Calculated properties

Crystal  Symmetry  Case  Theory  Remark  Surface energy per unit area [J/m^2]
Hf2Ta4Rh5Ir2Sb7  C2  (001) facet  r²SCAN  -  1.66
Cu2ZnSiO4  I-42d  (103) facet  r²SCAN  -  1.19
Si2O(BO3)2  R-3  (0001) facet  r²SCAN  -  0.02
Na4W5S20  P1  (001) facet  r²SCAN  -  0.02
cubic perovskite SrNbO3  Pm-3m  (110) surface  r²SCAN  -  1.49
MgAu2Ga  P6_3/mmc  (20-23) facet  r²SCAN  -  0.98
LaNiIn  P-62m  (11-20) facet, no spin  r²SCAN  -  1.08
La3RhC4  C2/m  (20-1) surface  r²SCAN+rVV10  -  1.17
La2TiVO6  P2_1/c  (100) facet  r²SCAN  -  1.36
Co14Al  P4_2/mnm  (100) facet  r²SCAN  -  2.38
LaCoGe  P2_13  (100) facet, no spin  r²SCAN  -  1.19
BaPbSe2  P2_1/c  (100) facet  r²SCAN  -  0.29
Cu2NiSi  P4/nmm  (113) facet, no spin  r²SCAN  perhaps lowered by a distortion  1.37
NiGe2O6  P4_2/mnm  (211) facet, no spin  r²SCAN  -  1.44
Sr3LuScO6  C2  (10-1) surface  r²SCAN  -  0.54
Er3PdCu  R3  (21-34) surface  r²SCAN  -  1.18
La10C2O3N5  C2/m  (102) facet  r²SCAN+rVV10  -  0.87
CaRh3Zn2  P6/mmm  (10-11) surface  PBEsol  -  1.69
CaAg5BeAl5Te12  C2  (100) facet  r²SCAN  perhaps lowered by a distortion  0.38
eta2-CuAl  -  (10-1) facet  r²SCAN  -  1.45
SrCoGa6  P4/mmm  (112) facet, no spin  r²SCAN  -  1.04
YPd4Cu6Au2  Immm  (101) facet  r²SCAN  -  1.51
Hf2NbSi2  P4/mbm  (201) surface  r²SCAN  -  2.26
Ga8SbAs7  F-43m  (110) facet  r²SCAN  -  0.67
K7AgSi4O12  Pm  (001) facet  r²SCAN  -  0.27
MgTaN2  I4_1/amd  (100) facet  r²SCAN+rVV10  -  1.74
Ca2ZnSb2  I-42d  (100) facet  r²SCAN+rVV10  -  0.75
Mn2Cr5SbO12  P-1  (10-2) surface  r²SCAN+U  -  1.28
YGa8Al7As16  I-42m  (211) facet  r²SCAN  may be polar  0.98
Ta2Pd2C  P-3m1  (0001) facet  r²SCAN  -  1.45
CoCrO3  R3c  (0001) facet  r²SCAN  -  1.81
Sc4Se3SCl4  P2_1/m  (102) facet  r²SCAN+D4  -  0.16